Computed values

Compound  Case  Functional  Remark  Result
an As vacancy with added 2 H near the interface of Al2O3 on cation-terminated In0.5Ga0.5As(001)  2.0 Å into the In0.5Ga0.5As from interface 1, the upper cation-terminated (001) face of In0.5Ga0.5As against Al2O3  r2SCAN meta-GGA  one site in one model; includes a wider rearrangement of the stack; not checked against measurements  reaction energy ΔE of passivation by atom exchange with H<sub>2</sub> molecules, for a Fermi level in the middle of the In<sub>0.5</sub>Ga<sub>0.5</sub>As band gap (ΔE < 0 if exothermic) 0.07 eV
missing O atom with H added, near the boundary of amorphous Hf<sub>0.5</sub>Zr<sub>0.5</sub>O<sub>2</sub> on amorphous SiO<sub>2</sub>  0.3 angstroms inside the Hf<sub>0.5</sub>Zr<sub>0.5</sub>O<sub>2</sub> (amorphous) from interface 1  r2SCAN meta-GGA  one site in one model; a lower structure may be missing; not checked against measurements  energy change on passivation, atoms exchanged with H<sub>2</sub> molecules, Fermi level at midgap of amorphous Hf<sub>0.5</sub>Zr<sub>0.5</sub>O<sub>2</sub> (negative if exothermic) -0.63 eV